We ran PBEsol on Co5NiAl6 in No. 65 and found that its atomic volume is 11.3 Å3/atom.